Relaxed structures from a DFT study of Si on C's site at the C core of the basal 30° Shockley partial in SiC (P63mc)

They can include metastable forms and reference structures, such as a clean host or a free molecule. Learned potentials proposed many of the starting structures, and made any amorphous part.

The defect in the dipole's cell (C447Si449), relaxed in r2SCAN:
896
Lattice="19.1785 -20.1684 -0.681 18.2296 20.1684 0.7312 0 0 12.3107" pbc="T T T"
C 10.25 -0.507 0.03
Si 20.822 -2.199 0.132
C 15.416 -0.331 0.091
Si 11.892 0.278 0.109
C 17.265 -17.957 0.193
Si 20.825 -17.329 0.198
C 20.9 -5.353 0.241
Si 19.109 -4.729 0.228
C 19.057 -2.834 0.157
C 24.434 -2.8 0.184
Si 15.5 -2.221 0.193
Si 26.21 -2.137 0.196
C 15.55 -15.436 0.286
C 20.88 -15.439 0.251
Si 19.108 -14.807 0.261
C 19.138 -12.912 0.291
C 24.498 -12.921 0.314
Si 15.584 -12.291 0.325
Si 20.922 -12.287 0.293
C 15.594 -10.407 0.325
C 20.931 -10.396 0.303
Si 17.37 -9.774 0.302
Si 22.713 -9.759 0.325
C 17.365 -7.881 0.284
C 22.707 -7.859 0.318
Si 15.585 -7.265 0.298
Si 20.92 -7.243 0.284
C 15.567 -5.379 0.271
Si 13.787 -4.762 0.311
Si 24.475 -4.695 0.278
C 13.751 -2.868 0.275
C 13.805 -12.906 0.364
C 10.257 -10.396 0.427
C 26.287 -10.399 0.385
Si 12.037 -9.78 0.376
C 12.034 -7.899 0.356
Si 10.251 -7.297 0.421
Si 26.285 -7.209 0.392
C 10.247 -5.429 0.431
C 26.282 -5.298 0.358
Si 10.256 -2.335 0.387
Si 28.07 -9.765 0.451
C 28.067 -7.853 0.477
Si 8.479 -4.79 0.499
Si 29.895 -4.698 0.543
C 8.486 -2.908 0.544
C 31.672 -5.349 0.597
C 29.939 -2.801 0.603
C 3.215 -2.845 0.668
Si 4.992 -2.219 0.654
Si 31.752 -2.192 0.69
Si 8.647 0.253 0.66
C 5.045 -0.324 0.767
C 31.878 -0.297 0.837
Si 3.305 0.316 0.786
Si 35.415 0.321 0.839
Si 30.141 0.343 0.91
C 3.413 2.207 0.877
Si 7.037 2.796 0.941
C 8.832 2.125 0.997
C 30.201 2.241 1.025
Si 33.736 2.845 0.962
C 7.083 4.693 0.998
Si 5.296 5.345 0.966
Si 7.109 7.866 1.042
Si 28.479 2.97 1.142
Si 10.697 5.302 1.123
Si 32.015 5.372 1.07
C 10.69 7.217 1.124
C 28.49 4.825 1.163
Si 26.71 5.418 1.24
C 26.708 7.295 1.232
Si 12.473 7.858 1.206
Si 28.487 7.9 1.172
C 12.464 9.758 1.216
Si 24.925 10.395 1.229
C 24.926 12.274 1.226
Si 12.472 12.925 1.248
C 25 2.252 1.315
Si 12.528 2.793 1.35
C 12.499 4.69 1.257
C 23.184 4.752 1.321
Si 16.081 5.353 1.326
Si 21.406 5.373 1.341
C 16.054 7.249 1.282
C 21.384 7.264 1.309
Si 17.83 7.878 1.303
Si 23.154 7.895 1.284
C 17.818 9.767 1.292
C 23.149 9.774 1.266
Si 14.249 10.392 1.261
Si 19.597 10.4 1.292
C 14.253 12.293 1.282
C 19.603 12.293 1.3
Si 17.827 12.916 1.308
Si 23.157 12.907 1.271
C 17.851 14.805 1.34
C 23.172 14.791 1.302
Si 16.079 15.439 1.339
Si 21.408 15.431 1.338
Si 25.077 0.352 1.436
C 14.348 2.19 1.42
C 19.713 2.216 1.427
Si 17.925 2.838 1.425
Si 23.226 2.865 1.371
C 17.869 4.728 1.357
C 16.129 17.334 1.401
Si 17.918 17.964 1.418
C 23.347 -0.297 1.525
Si 19.817 0.321 1.534
C 17.995 19.86 1.498
C 18.073 -0.322 1.574
Si 14.483 0.297 1.609
C 19.923 -17.958 1.723
Si 18.16 -17.328 1.741
C 16.403 -2.849 1.73
C 21.734 -2.823 1.693
Si 18.158 -2.211 1.684
Si 23.504 -2.181 1.688
C 12.714 -0.356 1.715
C 18.211 -15.439 1.795
Si 16.443 -14.806 1.825
Si 21.787 -14.812 1.799
C 21.816 -12.914 1.829
Si 18.25 -12.29 1.835
C 18.26 -10.402 1.84
Si 20.039 -9.767 1.839
C 14.698 -7.886 1.846
C 20.032 -7.872 1.825
Si 18.25 -7.254 1.816
C 18.23 -5.366 1.779
C 23.584 -5.333 1.819
Si 16.447 -4.742 1.791
Si 21.785 -4.718 1.774
C 27.208 -2.721 1.816
Si 12.843 -2.243 1.813
C 16.47 -12.914 1.855
Si 12.923 -12.279 1.914
Si 23.604 -12.291 1.852
C 12.929 -10.402 1.906
C 23.609 -10.394 1.869
Si 14.704 -9.776 1.866
Si 25.393 -9.757 1.914
C 25.388 -7.846 1.92
Si 12.917 -7.275 1.883
Si 23.598 -7.229 1.861
C 12.902 -5.39 1.867
Si 27.192 -4.653 1.903
Si 9.363 -9.781 1.976
C 9.36 -7.908 1.964
Si 7.588 -7.281 2.023
Si 28.965 -7.222 2.034
C 7.596 -5.404 2.048
Si 11.122 -4.775 1.952
C 11.086 -2.863 1.972
C 28.976 -5.316 2.051
Si 5.836 -4.751 2.107
Si 7.657 -2.257 2.126
Si 29.051 -2.159 2.144
Si 32.58 -4.721 2.16
C 5.87 -2.857 2.167
C 32.63 -2.825 2.228
Si 2.342 -2.208 2.218
C 7.79 -0.364 2.228
Si 34.428 -2.201 2.267
C 2.405 -0.313 2.301
Si 0.656 0.32 2.32
Si 6.003 0.29 2.293
Si 27.636 0.55 2.347
C 34.516 -0.306 2.366
Si 32.759 0.329 2.402
C 6.114 2.179 2.45
Si 4.335 2.824 2.433
C 29.274 -0.294 2.455
C 32.842 2.219 2.496
C 4.388 4.717 2.49
Si 9.778 2.73 2.621
Si 31.09 2.86 2.566
C 9.79 4.649 2.627
C 31.123 4.748 2.615
Si 7.998 5.313 2.561
C 8.007 7.225 2.585
C 27.62 2.368 2.705
Si 29.369 5.416 2.694
C 29.376 7.292 2.703
Si 9.792 7.853 2.653
C 9.786 9.758 2.679
Si 11.569 10.396 2.745
Si 25.853 2.917 2.824
C 25.828 4.79 2.798
Si 13.398 5.334 2.796
Si 24.055 5.396 2.844
C 13.377 7.235 2.759
C 18.723 7.257 2.849
C 24.043 7.28 2.821
Si 15.156 7.869 2.809
Si 20.495 7.885 2.845
Si 25.817 7.9 2.777
C 15.144 9.762 2.806
C 20.486 9.771 2.829
C 25.814 9.772 2.759
Si 16.926 10.396 2.828
Si 22.262 10.402 2.809
C 11.569 12.303 2.772
C 16.931 12.292 2.842
C 22.266 12.29 2.812
Si 15.152 12.917 2.83
Si 20.494 12.915 2.84
C 11.609 2.134 2.889
C 22.361 2.23 2.929
Si 15.247 2.826 2.946
C 15.195 4.717 2.865
C 20.53 4.737 2.892
Si 18.749 5.363 2.888
C 15.177 14.809 2.862
C 20.514 14.802 2.871
Si 18.747 15.436 2.888
C 18.79 17.33 2.947
C 26.056 -0.247 2.99
Si 22.453 0.335 3.045
C 17.046 2.207 2.973
Si 20.583 2.848 2.951
C 15.429 -0.336 3.134
C 20.71 -0.312 3.091
Si 17.168 0.311 3.089
C 19.058 -2.835 3.237
Si 20.821 -2.199 3.212
C 17.264 -17.957 3.27
Si 20.829 -17.331 3.273
C 20.883 -15.441 3.328
Si 19.109 -14.809 3.338
C 15.57 -5.381 3.345
C 20.9 -5.354 3.32
Si 19.11 -4.73 3.306
C 13.758 -2.874 3.334
C 24.451 -2.787 3.261
Si 15.505 -2.226 3.258
Si 26.238 -2.117 3.28
Si 11.805 0.251 3.29
C 15.55 -15.435 3.363
C 13.806 -12.907 3.441
C 19.139 -12.913 3.369
C 24.498 -12.921 3.392
Si 15.584 -12.29 3.401
Si 20.923 -12.289 3.369
C 15.593 -10.407 3.399
C 20.932 -10.397 3.38
Si 17.37 -9.774 3.379
Si 22.713 -9.762 3.402
C 12.034 -7.899 3.433
C 17.365 -7.882 3.36
C 22.707 -7.861 3.395
Si 15.586 -7.266 3.375
Si 20.92 -7.244 3.362
C 26.284 -5.298 3.434
Si 13.79 -4.765 3.383
Si 24.481 -4.689 3.355
C 10.257 -10.396 3.505
C 26.287 -10.401 3.462
Si 12.037 -9.78 3.451
Si 28.07 -9.765 3.528
Si 10.252 -7.297 3.487
Si 26.286 -7.209 3.469
C 10.247 -5.428 3.494
C 28.067 -7.853 3.554
Si 8.477 -4.795 3.586
Si 29.893 -4.699 3.626
C 8.476 -2.92 3.649
Si 10.235 -2.325 3.6
C 31.672 -5.349 3.675
C 3.215 -2.844 3.74
C 29.935 -2.803 3.694
Si 4.993 -2.221 3.724
Si 31.747 -2.187 3.775
C 5.067 -0.326 3.803
Si 3.316 0.313 3.84
C 31.858 -0.294 3.933
Si 8.589 0.26 3.854
Si 35.415 0.321 3.916
Si 30.101 0.351 4.005
C 3.42 2.204 3.951
Si 7.032 2.804 4.026
Si 33.735 2.845 4.039
Si 5.296 5.345 4.044
C 8.811 2.139 4.09
C 30.204 2.239 4.109
C 7.08 4.697 4.077
Si 32.016 5.372 4.147
Si 7.11 7.863 4.119
C 10.222 -0.51 4.155
Si 28.474 2.926 4.229
C 28.485 4.801 4.245
Si 10.701 5.3 4.196
C 10.691 7.215 4.2
C 12.506 4.692 4.325
Si 26.712 5.412 4.318
C 26.709 7.291 4.309
Si 12.474 7.858 4.28
Si 28.487 7.902 4.25
C 12.464 9.758 4.292
C 23.149 9.775 4.343
Si 14.249 10.393 4.338
Si 24.926 10.397 4.305
C 24.927 12.278 4.3
Si 12.472 12.925 4.326
Si 23.157 12.908 4.346
C 25 2.261 4.389
Si 12.543 2.799 4.416
Si 23.227 2.865 4.446
C 17.869 4.727 4.434
C 23.183 4.753 4.399
Si 16.081 5.352 4.402
Si 21.406 5.373 4.419
C 16.054 7.248 4.359
C 21.384 7.265 4.386
Si 17.83 7.878 4.381
Si 23.154 7.895 4.361
C 17.818 9.767 4.369
Si 19.597 10.399 4.37
C 14.253 12.293 4.359
C 19.602 12.292 4.378
Si 17.827 12.916 4.386
C 17.851 14.805 4.418
C 23.172 14.791 4.375
Si 16.079 15.438 4.416
Si 21.407 15.431 4.413
Si 25.116 0.37 4.497
C 14.365 2.192 4.489
C 19.712 2.216 4.504
Si 17.925 2.837 4.501
C 16.129 17.333 4.478
Si 17.917 17.964 4.496
C 23.368 -0.289 4.587
Si 19.811 0.32 4.612
C 17.992 19.859 4.576
C 12.859 -0.37 4.74
C 18.062 -0.321 4.651
Si 14.552 0.296 4.655
C 19.925 -17.959 4.799
Si 18.161 -17.329 4.817
C 16.397 -2.848 4.807
C 21.738 -2.82 4.769
Si 18.155 -2.21 4.762
Si 23.509 -2.174 4.761
C 18.211 -15.439 4.872
Si 16.443 -14.806 4.902
Si 21.785 -14.81 4.877
C 16.469 -12.914 4.932
C 21.815 -12.912 4.907
Si 18.25 -12.29 4.912
Si 23.604 -12.291 4.93
C 18.26 -10.402 4.917
C 23.609 -10.394 4.947
Si 14.708 -9.781 4.944
Si 20.038 -9.768 4.916
C 14.708 -7.898 4.924
C 20.032 -7.872 4.902
Si 18.249 -7.254 4.893
Si 23.599 -7.229 4.937
C 12.932 -5.426 4.942
C 18.229 -5.366 4.857
C 23.585 -5.334 4.893
Si 16.445 -4.742 4.868
Si 21.787 -4.716 4.851
C 27.198 -2.731 4.897
Si 12.882 -2.267 4.878
Si 12.924 -12.278 4.99
C 12.93 -10.402 4.983
Si 25.393 -9.757 4.991
C 9.362 -7.903 5.038
C 25.389 -7.845 4.997
Si 12.932 -7.294 4.959
Si 11.157 -4.848 5.015
Si 27.189 -4.657 4.982
C 11.173 -3.017 5.018
Si 9.364 -9.78 5.052
Si 7.587 -7.283 5.101
Si 28.965 -7.223 5.112
C 7.589 -5.409 5.126
C 28.973 -5.32 5.13
Si 5.827 -4.758 5.185
Si 32.582 -4.723 5.237
C 5.841 -2.87 5.246
Si 7.602 -2.254 5.203
Si 29.022 -2.148 5.223
C 32.635 -2.828 5.303
Si 2.346 -2.208 5.294
Si 34.43 -2.201 5.343
C 7.611 -0.36 5.306
C 2.419 -0.313 5.37
C 34.522 -0.306 5.442
Si 0.662 0.318 5.394
Si 5.921 0.302 5.373
C 29.161 -0.263 5.516
Si 32.77 0.33 5.471
C 6.096 2.189 5.529
Si 4.327 2.833 5.512
C 32.845 2.22 5.573
Si 31.094 2.862 5.64
C 4.385 4.722 5.567
Si 8.002 5.313 5.638
Si 9.802 2.742 5.689
C 9.798 4.656 5.703
C 31.125 4.75 5.691
C 8.008 7.225 5.663
Si 9.793 7.854 5.73
C 27.591 2.372 5.778
Si 29.371 5.418 5.763
C 13.378 7.24 5.834
C 29.377 7.293 5.778
C 9.787 9.759 5.756
C 25.815 9.773 5.835
Si 11.569 10.396 5.822
C 11.569 12.303 5.85
C 10.253 -0.519 5.918
C 11.648 2.161 5.949
Si 25.838 2.928 5.899
C 15.195 4.718 5.942
C 25.822 4.796 5.877
Si 13.401 5.341 5.87
Si 24.051 5.399 5.922
C 18.722 7.256 5.926
C 24.041 7.282 5.898
Si 15.157 7.871 5.886
Si 20.495 7.885 5.923
Si 25.817 7.9 5.853
C 15.145 9.763 5.883
C 20.486 9.771 5.907
Si 16.926 10.396 5.906
Si 22.262 10.401 5.887
C 16.932 12.292 5.92
C 22.267 12.29 5.888
Si 15.153 12.916 5.908
Si 20.494 12.915 5.917
C 15.178 14.808 5.94
C 20.515 14.802 5.948
C 25.95 -0.285 6.047
C 22.364 2.23 6.006
Si 15.25 2.828 6.021
Si 20.584 2.848 6.028
C 20.531 4.736 5.969
Si 18.749 5.362 5.965
Si 18.747 15.437 5.966
C 18.792 17.331 6.024
Si 22.463 0.336 6.114
Si 27.591 0.554 6.142
C 17.048 2.208 6.051
C 15.429 -0.333 6.223
C 20.715 -0.311 6.166
Si 11.886 0.27 6.183
Si 17.169 0.312 6.176
C 17.265 -17.957 6.348
C 19.059 -2.834 6.313
C 24.434 -2.8 6.34
Si 15.507 -2.223 6.341
Si 20.823 -2.199 6.288
Si 20.825 -17.33 6.351
C 15.549 -15.436 6.441
C 20.881 -15.44 6.405
Si 19.108 -14.808 6.415
C 19.138 -12.913 6.446
Si 20.922 -12.288 6.447
C 17.366 -7.882 6.439
Si 20.92 -7.243 6.439
C 15.57 -5.381 6.424
C 20.9 -5.353 6.397
Si 19.11 -4.73 6.384
Si 24.475 -4.695 6.433
C 13.758 -2.871 6.423
Si 26.21 -2.137 6.352
C 13.805 -12.907 6.519
C 24.499 -12.923 6.471
Si 15.584 -12.291 6.48
C 15.594 -10.408 6.479
C 20.932 -10.396 6.458
C 26.287 -10.399 6.539
Si 12.037 -9.782 6.53
Si 17.37 -9.774 6.457
Si 22.713 -9.759 6.478
C 12.035 -7.902 6.51
C 22.707 -7.859 6.472
Si 15.587 -7.266 6.453
Si 26.285 -7.209 6.547
C 26.282 -5.298 6.514
Si 13.791 -4.765 6.462
Si 10.257 -2.333 6.488
C 10.257 -10.397 6.582
Si 28.07 -9.765 6.606
C 28.067 -7.853 6.632
Si 10.251 -7.302 6.568
C 10.247 -5.436 6.567
Si 8.479 -4.793 6.653
Si 29.895 -4.698 6.699
C 8.488 -2.91 6.696
C 31.673 -5.349 6.752
C 3.211 -2.846 6.821
C 29.939 -2.801 6.759
Si 4.987 -2.223 6.806
Si 31.752 -2.192 6.845
Si 8.66 0.246 6.756
C 5.041 -0.327 6.895
Si 3.302 0.315 6.929
C 31.878 -0.297 6.993
Si 35.415 0.321 6.994
C 3.413 2.206 7.029
Si 30.141 0.343 7.066
C 8.848 2.114 7.149
Si 7.045 2.79 7.097
Si 33.735 2.845 7.117
Si 5.299 5.342 7.122
C 30.201 2.241 7.181
C 7.088 4.689 7.154
Si 32.015 5.372 7.225
Si 7.11 7.865 7.196
Si 28.48 2.97 7.297
C 28.49 4.825 7.318
Si 10.701 5.308 7.275
C 10.691 7.22 7.278
Si 28.487 7.9 7.328
C 12.509 4.712 7.399
Si 26.71 5.418 7.396
C 16.053 7.249 7.437
C 26.708 7.294 7.387
Si 12.474 7.859 7.359
Si 23.153 7.895 7.439
C 12.465 9.758 7.37
C 17.818 9.767 7.447
C 23.148 9.774 7.421
Si 14.249 10.393 7.416
Si 19.597 10.399 7.447
Si 24.925 10.393 7.382
C 14.253 12.293 7.437
C 24.926 12.273 7.376
Si 12.472 12.925 7.403
Si 23.157 12.906 7.425
C 25 2.252 7.47
Si 12.552 2.828 7.483
Si 23.226 2.864 7.526
C 17.868 4.727 7.512
C 23.183 4.752 7.477
Si 16.08 5.353 7.48
Si 21.406 5.372 7.497
C 21.384 7.264 7.464
Si 17.829 7.878 7.459
C 19.603 12.293 7.455
Si 17.827 12.916 7.464
C 17.851 14.805 7.495
C 23.17 14.789 7.455
Si 16.079 15.439 7.494
Si 21.406 15.43 7.492
Si 25.076 0.352 7.592
C 14.361 2.196 7.566
C 19.712 2.216 7.582
Si 17.925 2.838 7.579
C 16.129 17.334 7.556
Si 17.917 17.964 7.574
C 18.068 -0.321 7.729
C 23.347 -0.297 7.682
Si 14.505 0.301 7.724
Si 19.815 0.321 7.69
C 17.995 19.859 7.653
C 21.734 -2.822 7.85
Si 18.157 -2.21 7.84
Si 23.504 -2.181 7.844
C 12.747 -0.355 7.783
C 19.923 -17.958 7.877
Si 18.161 -17.328 7.895
C 18.211 -15.439 7.949
C 18.23 -5.366 7.935
Si 16.446 -4.742 7.946
Si 21.785 -4.717 7.93
C 16.4 -2.848 7.886
Si 16.443 -14.806 7.979
Si 21.784 -14.81 7.953
C 16.47 -12.914 8.01
C 21.814 -12.912 7.984
Si 18.25 -12.29 7.99
Si 23.601 -12.286 8.005
C 18.26 -10.402 7.995
C 23.608 -10.391 8.023
Si 14.705 -9.778 8.022
Si 20.039 -9.767 7.993
C 14.701 -7.89 8.001
C 20.032 -7.871 7.979
Si 12.921 -7.283 8.037
Si 18.25 -7.254 7.971
Si 23.598 -7.228 8.016
C 12.911 -5.402 8.018
C 23.584 -5.333 7.974
C 27.208 -2.721 7.971
Si 12.847 -2.246 7.95
Si 12.924 -12.279 8.069
C 12.929 -10.403 8.061
Si 9.364 -9.782 8.13
Si 25.393 -9.756 8.069
C 9.361 -7.907 8.117
C 25.388 -7.845 8.075
Si 11.133 -4.805 8.076
Si 27.192 -4.653 8.059
C 11.105 -2.905 8.059
Si 7.586 -7.288 8.174
Si 28.966 -7.222 8.189
C 7.591 -5.417 8.194
C 28.976 -5.317 8.206
Si 5.833 -4.755 8.26
Si 32.58 -4.721 8.315
C 5.864 -2.86 8.318
Si 7.649 -2.264 8.275
Si 29.052 -2.159 8.299
C 7.745 -0.363 8.322
C 32.63 -2.825 8.383
Si 2.342 -2.208 8.373
Si 34.429 -2.201 8.422
Si 5.973 0.293 8.417
C 2.409 -0.313 8.451
C 34.516 -0.306 8.522
Si 0.658 0.32 8.473
Si 27.636 0.55 8.503
C 29.274 -0.294 8.61
Si 32.759 0.329 8.558
C 6.106 2.186 8.6
Si 4.328 2.828 8.585
C 4.385 4.721 8.644
C 32.842 2.219 8.651
Si 31.09 2.86 8.722
Si 7.997 5.321 8.716
C 8.006 7.231 8.74
Si 9.785 2.742 8.771
C 9.793 4.66 8.779
C 31.124 4.748 8.77
Si 29.369 5.416 8.85
Si 9.792 7.856 8.808
C 9.787 9.76 8.835
C 27.62 2.368 8.86
C 13.377 7.239 8.915
C 29.376 7.292 8.859
Si 25.817 7.9 8.932
C 25.814 9.773 8.914
Si 11.57 10.396 8.9
C 11.569 12.303 8.927
C 11.66 2.217 9.016
Si 25.853 2.917 8.98
C 15.194 4.717 9.021
C 20.529 4.736 9.048
C 25.827 4.79 8.953
Si 13.399 5.34 8.953
Si 18.748 5.362 9.044
Si 24.055 5.396 9
C 18.722 7.256 9.004
C 24.043 7.28 8.976
Si 15.156 7.87 8.965
Si 20.494 7.884 9.001
C 15.145 9.762 8.961
C 20.486 9.77 8.985
Si 16.926 10.396 8.984
Si 22.262 10.401 8.965
C 16.932 12.293 8.998
C 22.267 12.289 8.967
Si 15.152 12.917 8.986
Si 20.495 12.914 8.995
C 15.177 14.809 9.018
C 20.515 14.801 9.027
Si 18.747 15.436 9.044
C 26.056 -0.247 9.145
C 17.046 2.207 9.129
C 22.36 2.23 9.085
Si 15.248 2.827 9.102
Si 20.581 2.848 9.107
C 18.79 17.33 9.102
C 20.706 -0.311 9.247
Si 17.16 0.311 9.245
Si 22.451 0.335 9.201
C 15.412 -0.332 9.286
Si 11.974 0.368 9.313
C 17.265 -17.957 9.425
Si 20.826 -17.33 9.428
C 19.055 -2.834 9.393
C 24.451 -2.787 9.416
Si 15.498 -2.223 9.412
Si 20.819 -2.199 9.368
Si 26.238 -2.117 9.436
C 15.55 -15.435 9.518
C 20.881 -15.439 9.483
Si 19.108 -14.808 9.493
C 19.138 -12.913 9.524
C 24.49 -12.909 9.548
Si 20.922 -12.287 9.525
C 20.931 -10.396 9.536
Si 17.37 -9.774 9.534
C 17.365 -7.881 9.515
Si 15.586 -7.266 9.53
Si 20.919 -7.243 9.517
C 15.568 -5.379 9.5
C 20.899 -5.353 9.476
Si 13.787 -4.767 9.537
Si 19.108 -4.729 9.462
Si 24.481 -4.689 9.51
C 13.746 -2.871 9.486
C 13.806 -12.907 9.597
Si 15.584 -12.291 9.556
Si 26.285 -12.301 9.593
C 15.594 -10.408 9.555
C 26.287 -10.398 9.617
Si 12.037 -9.782 9.607
Si 22.713 -9.76 9.557
C 12.036 -7.901 9.588
C 22.706 -7.86 9.551
Si 10.254 -7.298 9.641
Si 26.286 -7.209 9.624
C 10.251 -5.425 9.646
C 26.284 -5.298 9.59
C 10.257 -10.395 9.661
Si 28.07 -9.764 9.683
C 28.067 -7.852 9.709
Si 8.459 -4.822 9.738
Si 10.246 -2.509 9.683
C 31.672 -5.349 9.83
Si 29.893 -4.699 9.781
C 8.449 -2.961 9.791
C 29.935 -2.803 9.849
C 3.215 -2.844 9.895
Si 4.994 -2.221 9.879
Si 31.747 -2.187 9.93
C 5.066 -0.324 9.955
Si 3.314 0.314 9.994
Si 8.355 0.381 9.966
C 31.858 -0.293 10.089
Si 35.417 0.321 10.072
C 3.416 2.206 10.106
Si 30.101 0.352 10.161
C 8.76 2.224 10.234
Si 33.736 2.845 10.194
Si 6.999 2.853 10.181
C 7.059 4.732 10.232
Si 5.283 5.364 10.199
C 30.204 2.239 10.265
Si 32.016 5.372 10.302
Si 10.255 -0.445 10.411
Si 28.474 2.927 10.384
C 28.485 4.801 10.4
Si 10.7 5.306 10.353
C 10.69 7.219 10.356
Si 12.474 7.858 10.439
Si 28.487 7.902 10.406
C 12.465 9.758 10.449
C 25 2.261 10.544
C 12.507 4.707 10.489
Si 26.712 5.413 10.474
C 16.053 7.248 10.516
C 21.384 7.265 10.542
C 26.709 7.292 10.465
Si 17.829 7.877 10.537
Si 23.154 7.895 10.516
C 17.818 9.766 10.525
C 23.149 9.775 10.498
Si 14.249 10.393 10.494
Si 19.597 10.399 10.525
Si 24.926 10.396 10.46
C 14.253 12.293 10.515
C 19.603 12.292 10.533
C 24.928 12.276 10.456
Si 12.472 12.925 10.481
Si 17.827 12.916 10.542
Si 23.158 12.907 10.502
C 23.173 14.79 10.531
C 14.367 2.194 10.65
Si 12.552 2.819 10.579
Si 23.227 2.866 10.601
C 17.867 4.726 10.59
C 23.183 4.753 10.554
Si 16.079 5.351 10.56
Si 21.406 5.373 10.574
C 17.851 14.805 10.573
Si 16.08 15.439 10.572
Si 21.408 15.431 10.569
C 16.13 17.334 10.633
C 23.367 -0.289 10.741
Si 25.116 0.37 10.652
C 19.709 2.215 10.661
Si 17.921 2.837 10.659
Si 17.918 17.964 10.652
C 17.996 19.859 10.732
C 18.051 -0.32 10.81
Si 14.55 0.297 10.829
Si 19.805 0.32 10.769
C 21.738 -2.82 10.924
Si 18.149 -2.21 10.918
Si 23.509 -2.174 10.916
C 12.854 -0.364 10.927
C 19.926 -17.959 10.955
Si 18.161 -17.329 10.973
C 18.211 -15.439 11.027
Si 21.781 -14.806 11.033
Si 18.248 -7.253 11.049
C 18.226 -5.365 11.013
C 23.585 -5.333 11.049
Si 16.44 -4.74 11.025
Si 21.787 -4.716 11.006
C 16.389 -2.844 10.964
Si 12.876 -2.269 11.038
Si 16.443 -14.806 11.058
C 16.469 -12.914 11.088
C 21.812 -12.909 11.063
Si 12.924 -12.278 11.146
Si 18.249 -12.29 11.068
Si 23.6 -12.286 11.086
C 12.93 -10.401 11.139
C 18.259 -10.402 11.073
C 23.608 -10.39 11.104
Si 14.709 -9.782 11.099
Si 20.038 -9.767 11.072
Si 25.393 -9.756 11.147
C 14.71 -7.9 11.079
C 20.031 -7.871 11.058
Si 12.935 -7.297 11.115
Si 23.599 -7.228 11.092
C 12.936 -5.432 11.098
Si 27.189 -4.657 11.137
C 27.199 -2.731 11.052
Si 9.366 -9.777 11.208
C 9.365 -7.898 11.196
C 25.389 -7.844 11.153
Si 11.161 -4.864 11.189
C 11.174 -3.038 11.206
Si 7.586 -7.288 11.26
Si 28.965 -7.223 11.267
C 7.587 -5.418 11.288
C 28.973 -5.32 11.285
Si 5.827 -4.757 11.341
Si 32.582 -4.723 11.392
C 5.844 -2.869 11.402
Si 7.607 -2.249 11.356
Si 29.022 -2.148 11.378
C 32.635 -2.828 11.459
Si 2.349 -2.208 11.451
Si 34.431 -2.201 11.499
C 2.426 -0.312 11.53
C 7.575 -0.346 11.504
Si 5.894 0.31 11.548
C 34.523 -0.306 11.597
Si 0.666 0.319 11.551
Si 32.771 0.33 11.627
C 29.161 -0.263 11.671
C 6.083 2.201 11.684
C 32.846 2.22 11.729
Si 4.318 2.84 11.669
C 4.378 4.729 11.723
Si 9.782 2.753 11.846
Si 31.094 2.862 11.796
C 31.125 4.75 11.847
Si 7.994 5.323 11.793
C 8.006 7.231 11.819
C 27.591 2.372 11.933
C 9.791 4.663 11.859
Si 29.371 5.418 11.919
C 29.377 7.294 11.933
Si 9.792 7.855 11.886
C 9.787 9.76 11.913
C 25.822 4.796 12.032
Si 13.397 5.336 12.037
C 13.376 7.237 11.995
Si 15.156 7.869 12.043
Si 25.817 7.901 12.009
C 15.144 9.762 12.039
C 25.816 9.775 11.992
Si 11.569 10.396 11.978
Si 22.262 10.402 12.043
C 11.569 12.303 12.005
C 22.268 12.291 12.045
C 11.635 2.16 12.105
Si 25.838 2.928 12.054
C 15.193 4.717 12.102
C 20.531 4.736 12.125
Si 18.749 5.362 12.121
Si 24.052 5.399 12.077
C 18.722 7.256 12.082
C 24.042 7.283 12.053
Si 20.495 7.885 12.078
C 20.486 9.771 12.062
Si 16.926 10.396 12.062
C 16.932 12.292 12.075
Si 15.153 12.916 12.063
Si 20.495 12.915 12.072
C 15.178 14.808 12.095
C 20.516 14.802 12.104
Si 18.748 15.437 12.122
C 25.95 -0.285 12.201
C 17.044 2.207 12.212
C 22.364 2.23 12.161
Si 15.244 2.826 12.186
Si 20.583 2.847 12.184
C 18.794 17.331 12.18
C 20.714 -0.311 12.32
Si 17.16 0.312 12.342
Si 22.463 0.335 12.268
Si 27.591 0.554 12.297
